Ca3SiO4Cl2 (space group P21/c) by r²SCAN shifted to the HSE06 gap → refractive index at long wavelengths 1.68, electronic permittivity 2.83, refractive index at 589 nm 1.70, birefringence at long wavelengths 0.019, birefringence at 589 nm 0.020, Abbe number 54
Sr₂CaSe₃ (space group Immm) by r²SCAN+rVV10 shifted to the HSE06 gap → refractive index at long wavelengths 2.20, electronic permittivity 4.82, refractive index at 589 nm 2.30, birefringence at long wavelengths 0.002, birefringence at 589 nm 0.002, Abbe number 15
RbInAl₂Cl₈ (space group R3̄) by r²SCAN+rVV10 shifted to the HSE06 gap → refractive index at long wavelengths 1.71, electronic permittivity 2.94, refractive index at 589 nm 1.75, birefringence at long wavelengths 0.006, birefringence at 589 nm 0.006, Abbe number 32
Tl₂AgRhF₆ (space group Fm3̄m) by r²SCAN shifted to the HSE06 gap → refractive index at long wavelengths 1.91, electronic permittivity 3.64, refractive index at 589 nm 1.97, Abbe number 21, onset of direct absorption at 1 per μm 3.70 eV, calculated onset above band gap 0.45 eV
Li4PdZrO6 (space group C2) by r²SCAN shifted to the HSE06 gap → refractive index at long wavelengths 2.18, electronic permittivity 4.76, refractive index at 589 nm 2.28, birefringence at long wavelengths 0.111, birefringence at 589 nm 0.133, Abbe number 16
InPuVCl6 (space group P-31c) by r²SCAN+U+rVV10 shifted to the HSE06 gap → refractive index at long wavelengths 1.84, electronic permittivity 3.38, refractive index at 589 nm 1.90, birefringence at long wavelengths 0.044, birefringence at 589 nm 0.074, onset of direct absorption at 1 per μm 2.74 eV
Pb3GeBr6Cl2 (space group C2/m) by r²SCAN+rVV10 shifted to the HSE06 gap → refractive index at long wavelengths 2.23, electronic permittivity 4.97, refractive index at 589 nm 2.36, birefringence at long wavelengths 0.085, birefringence at 589 nm 0.106, Abbe number 11
Ba3SrSn2O6 (space group P-3m1) by r²SCAN shifted to the HSE06 gap → refractive index at long wavelengths 2.09, electronic permittivity 4.38, refractive index at 589 nm 2.22, birefringence at long wavelengths 0.064, birefringence at 589 nm 0.145, Abbe number 9.5
C₂₀H₂₀N₂O₈ (space group P1̄) by r²SCAN+rVV10 shifted to the HSE06 gap → refractive index at long wavelengths 1.71, electronic permittivity 2.92, refractive index at 589 nm 1.74, birefringence at long wavelengths 0.427, birefringence at 589 nm 0.470, Abbe number 28
C₁₀H₆Ag₂N₁₀O₆ (space group C2/c) by r²SCAN+rVV10 shifted to the HSE06 gap → refractive index at long wavelengths 1.96, electronic permittivity 3.85, refractive index at 589 nm 2.24, birefringence at long wavelengths 0.391, birefringence at 589 nm 0.466, onset of direct absorption at 1 per μm 2.04 eV
C₁₇H₂₀F₂N₄O₃S (space group P1) by r²SCAN+rVV10 shifted to the HSE06 gap → refractive index at long wavelengths 1.69, electronic permittivity 2.87, refractive index at 589 nm 1.72, birefringence at long wavelengths 0.174, birefringence at 589 nm 0.192, Abbe number 37
SrV₁₀O₁₅ (space group Cmce) by r²SCAN+U shifted to the HSE06 gap → refractive index at long wavelengths 2.54, electronic permittivity 6.43, refractive index at 589 nm 3.12, birefringence at long wavelengths 0.290, birefringence at 589 nm 0.484, onset of direct absorption at 1 per μm 1.84 eV
alpha-NaFeO2-type SrHfN₂ (space group R3̄m) by r²SCAN shifted to the HSE06 gap → refractive index at long wavelengths 2.77, electronic permittivity 7.69, refractive index at 589 nm 3.36, birefringence at long wavelengths 0.067, birefringence at 589 nm 0.106, onset of direct absorption at 1 per μm 1.85 eV
Na5LiBr6 (space group C2/m) by r²SCAN+rVV10 shifted to the HSE06 gap → refractive index at long wavelengths 1.71, electronic permittivity 2.92, refractive index at 589 nm 1.74, birefringence at long wavelengths 0.000, birefringence at 589 nm 0.000, Abbe number 37
HgAlF₅ (space group Immm) by r²SCAN shifted to the HSE06 gap → refractive index at long wavelengths 1.49, electronic permittivity 2.23, refractive index at 589 nm 1.50, birefringence at long wavelengths 0.022, birefringence at 589 nm 0.024, Abbe number 62
europium dibromide (space group P4/n) by r²SCAN+rVV10 shifted to the HSE06 gap → refractive index at long wavelengths 1.88, electronic permittivity 3.54, refractive index at 589 nm 1.93, birefringence at long wavelengths 0.016, birefringence at 589 nm 0.017, Abbe number 26